Computed values

optB88-vdW predicts that C6H10Cl4N4Pt in P-1, triclinic (remark: doubtful) has a hole mass (harmonic mean over directions) of 5.692 m_e.
TPSS gives ordered HfGe0.5Si0.5O4 in P2/m, monoclinic a hole mass (harmonic mean over directions) of 1.683 m_e.
r²SCAN gives ordered CuScSeTe0.5S0.5 in P1, triclinic (keeping the Cu2Al2Se2TeS lattice) a hole mass (harmonic mean over directions) of 1.055 m_e.
r²SCAN gives NaAg2AlF6 in Fm-3m, cubic (P = 1.5 GPa) (remark: doubtful) a hole mass (harmonic mean over directions) of 3.081 m_e.
PBEsol gives ordered Hg0.6Zn0.4S in Cm, monoclinic (remark: doubtful: the gap is so narrow that the bands may be inverted) a hole mass (harmonic mean over directions) of 0.107 m_e.
r²SCAN predicts that Cs2KSnOF5 in I4mm, tetragonal (remark: doubtful) has a hole mass (harmonic mean over directions) of 2.573 m_e.
r²SCAN predicts that Sr2LuBiO6 in C2/m, monoclinic (+1.6% biaxial (010) strain at constant perpendicular cell length) (remark: doubtful) has a hole mass (harmonic mean over directions) of 1.284 m_e.
r²SCAN gives InAl6P7 in R3m a hole mass (harmonic mean over directions) of 0.413 m_e.
OFR2 predicts that Al3BAs3Sb in Amm2, orthorhombic has a hole mass (harmonic mean over directions) of 0.234 m_e.
r²SCAN predicts that Na2ZnSiSe4 in I-4, tetragonal has a hole mass (harmonic mean over directions) of 0.588 m_e.
WC gives NaLiTiF6 in P312, trigonal (remark: doubtful) a hole mass (harmonic mean over directions) of 2.516 m_e.
PBEsol gives Ba2Cu2Cd2Te5 in P1, triclinic (P = 0.5 GPa) a hole mass (harmonic mean over directions) of 0.345 m_e.
LDA predicts that AgNbO3 in R-3, rhombohedral has a hole mass (harmonic mean over directions) of 2.004 m_e.
PBEsol predicts that anti-K2NiF4-type Ca4As2O ((100)-plane biaxial strain: -0.75%) has a hole mass (harmonic mean over directions) of 0.343 m_e, an energy relative to the unstrained cell of 1.281 meV/atom and a mean in-plane stress, positive in tension of -1.140 GPa.
MS1 predicts that Mg2AgGaTe3Se in Cc, monoclinic has a hole mass (harmonic mean over directions) of 0.313 m_e.
PBEsol gives ordered Sc0.4In0.4Al0.2N in R3m, rhombohedral (P = 20 GPa) (remark: doubtful) a hole mass (harmonic mean over directions) of 0.540 m_e.
PBEsol gives LiYbTe2 in Imma, orthorhombic a hole mass (harmonic mean over directions) of 0.290 m_e, a shear modulus (Hill average) of 27.69 GPa, a Young's modulus (Hill average) of 68.86 GPa, an energy relative to the R-3m order of 47.48 meV/atom, a Poisson's ratio (Hill average) of 0.243 and a longitudinal speed of sound in a polycrystal of 3.466 km/s.
r²SCAN predicts that Zr3Pd4Sb4 in I-42m, tetragonal (remark: doubtful) has a hole mass (harmonic mean over directions) of 0.440 m_e.
TASK predicts that C4H10N4O2 in P-1, triclinic (P = 4 GPa) (remark: doubtful) has a hole mass (harmonic mean over directions) of 6.913 m_e.
WC gives RbPbRhF6 in F-43m, cubic (P = 6 GPa) (remark: doubtful) a hole mass (harmonic mean over directions) of 4.781 m_e.
PBEsol predicts that Rb2PbTe2 in Ibam, orthorhombic has a hole mass (harmonic mean over directions) of 1.613 m_e.
r2SCAN+rVV10 predicts that Pb2CdBeSe4 in P3m1, trigonal has a hole mass (harmonic mean over directions) of 0.712 m_e.
r²SCAN gives SrCu2O2 in I41/amd, tetragonal ((001)-plane biaxial strain: +1%) a hole mass (harmonic mean over directions) of 0.805 m_e, an energy relative to the unstrained cell of 0.646 meV/atom and a mean in-plane stress, positive in tension of 0.912 GPa.
optB88-vdW predicts that BaBiTe2F in C2/m, monoclinic has a hole mass (harmonic mean over directions) of 2.075 m_e.